compound & case & theory & remark & shortest Sb–Cl bond length [angstrom] & longest Sb-Cl bond distance [angstrom] & distance from adsorbate Sb to the bonded surface N atom [angstrom] & height along the surface normal, measured from the adsorbate-free slab's topmost heavy atom [angstrom] \\
\hline
β-Si3N4(0001) slab terminated by 6.0 NH2 and 6.0 NH per square nanometer of surface & Sb atom (in Cl2Sb; bonded to 2 Cl, and to N of the surface) of the adsorbed product of the step N-H* + SbCl3 → N-SbCl2* + HCl, surface concentration Γ = 0.67 nm⁻² & r2SCAN+rVV10 & the product may have lower forms & 2.37 & 2.41 & 1.97 & 1.7 \\